Crystal & Symmetry & Case & Method & Remark & Isotropic ¹¹⁹Sn hyperfine coupling a [MHz] & Axial ¹¹⁹Sn hyperfine coupling b (A∥ = a + 2b) [MHz] \\
\hline
indium gallium zinc oxide InGaZnO4 & P2/m & pair made of an indium-site vacancy and substitutional tin on the indium site (V(In)–Sn(In)), Ga and Zn ordered in rows, charge -1, spin 1/2, on the In site with 6 O at a mean 2.19 Å and the In site with 6 O at a mean 2.19 Å, about C1 symmetry, nucleus: Sn with 6 O at 1.98 to 2.19 Å, part of the defect, 5.31 Å from the atom with the most spin & HSE06 & the isotropic part lacks core polarization & 2.01 & -0.23 \\
rutile SnO2 & - & substitutional nitrogen on the oxygen site (N(O)), charge +1, spin 1, about Cs symmetry, nucleus: Sn with 5 O at 1.97 to 2.07 Å and 1 N at 2.14 Å, 2.14 Å from the atom with the most spin & DD-PBE0 on HSE06 geometries & this charge is never the stable one; the isotropic part lacks core polarization & 205 & 2.98 \\
monoclinic HfO2 & P2_1/c & substitutional tin on the hafnium site (Sn(Hf)), charge -1, spin 1/2, about C1 symmetry, nucleus: Sn with 6 O at 2.06 to 2.37 Å, part of the defect and with the most spin & r2SCAN on HSE06 geometries & this charge is never the stable one; the isotropic part lacks core polarization & -26738 & -69.4 \\
diamond cubic Si & - & tin-vacancy complex (V(Si)–Sn(Si)), charge -1, spin 1/2, about C2h symmetry, nucleus: Sn with 6 Si at 2.81 to 2.84 Å, part of the defect, 2.84 Å from the atom with the most spin & r2SCAN on HSE06 geometries & sensitive to the k-mesh; rough, as it's sensitive to the k-mesh; the isotropic part lacks core polarization & 222 & -37.4 \\